DFT results

r2SCAN+rVV10 run on Fe4Cs7Te8 (#9) finished: formation energy = -0.87 eV atom⁻¹
r2SCAN run on Cu4Pd5W (#123) finished: density of states at the Fermi energy = 0.50 per eV per atom
r2SCAN+U+rVV10 shifted to the HSE06 gap run on MnCaRbBr5 (#15) finished: absorption threshold for vertical transitions at α = 1 μm⁻¹ = 5.31 eV, calculated absorption onset energy minus bandgap = 0.09 eV, absorption threshold for vertical transitions at α = 10 μm⁻¹ = 5.62 eV, direct-transition absorption coefficient α(589 nm) = 0.00 per μm, ideal solar conversion efficiency of a 0.5 micron thick PV cell without phonon-assisted absorption = 0.0 %
r2SCAN run on Sc6Se2S (#14) finished: compression modulus = 76 GPa